First-principles data

crystal	symmetry	system	functional	remark	surface energy [J/m2]	measured
ordered Ga₀.₇₅Al₀.₂₅N (112̄0)	No. 156	d_slab = 7.9 Å	MACE-MPA-0 (machine-learned potential)	-	1.69	-
AgAl (112̄0)	No. 187	d_slab = 7.4 Å	MACE-MPA-0 (machine-learned potential)	-	0.83	-
AlAs₃In₂ (100)	No. 119	d_slab = 4.2 Å	PET-OMat-S (machine-learned potential)	-	0.43	-
Cd₄MgSe₃Te₂ (112̄0)	No. 160	d_slab = 4.4 Å	MACE-MPA-0+D3(BJ) (machine-learned potential)	-	0.36	-
Al₅Cu₂Ni₂Pt (112̄0)	No. 156	d_slab = 6.0 Å	LDA	-	1.71	-
PdZnZr₂ (110)	No. 123	d_slab = 4.8 Å	PBE	doubtful: it includes the strain energy of another functional's geometry	1.56	-
MgZnO2	Pmn21	(100) surface, 8.3 Å film	MACE-MPA-0 (machine-learned potential)	-	1.13	-
YInN2	P4/mmm	(110) surface, 9.6 Å film	PBEsol	doubtful: it includes the strain energy of another functional's geometry	0.96	-
B31 NiSi (100)	-	d_slab = 5.0 Å	PBEsol	doubtful: it includes the strain energy of another functional's geometry	2.54	-
RhCo	P63/mmc	(10-10) surface, 6.9 Å film	PBE	-	1.93	-
HgMgS₃Zn (112̄0)	No. 156	d_slab = 6.0 Å	PET-MAD-S 1.6 (machine-learned potential)	-	0.47	-
Na₄S₄Sn (001)	No. 114	d_slab = 3.5 Å	PET-OMat-S (machine-learned potential)	-	0.30	-
Ca₂HN (101̄0)	No. 164	d_slab = 12.0 Å	PET-OMat-S+D3(BJ) (machine-learned potential)	-	0.94	-
Pb₄SSe₂Te (100)	No. 139	d_slab = 12.3 Å	PBEsol	-	0.21	-
ordered Mg₀.₄Zn₀.₆O (100)	No. 12	d_slab = 10.2 Å	rigid-ion Morse (force field)	-	1.41	-
CoFe (010)	No. 67	d_slab = 7.9 Å	PW91	doubtful: it includes the strain energy of another functional's geometry	2.26	-
Ag₄CGeS₆ (010)	No. 8	d_slab = 5.9 Å	PBE	-	0.09	-
MgCuO2	Pmn21	(100) surface, 9.9 Å film	PBEsol	-	1.08	-
β-Si3N4	P63/m	(0001) surface, 4.4 Å film	LDA	doubtful: it includes the strain energy of another functional's geometry	3.24	Si3N4 (phase not stated): mean surface energy 1.8 J/m² (clean powder)
CuSSeZn (112̄0)	No. 156	d_slab = 5.7 Å	PET-OMat-S (machine-learned potential)	-	0.42	-
M'-type O₄TaY (010)	-	d_slab = 5.5 Å	PET-OMAD-S (machine-learned potential)	-	0.69	-
Al₅As₃PSb (010)	No. 44	d_slab = 6.1 Å	PBE	doubtful: the cell's symmetry or starting geometry may have kept it from a lower structure	0.72	-
rock-salt HfN	Fm-3m	(110) surface, 12.8 Å film	PET-OMAD-S (machine-learned potential)	-	2.73	-
AlIn₂Sb₃ (100)	No. 119	d_slab = 4.6 Å	PBE	-	0.34	-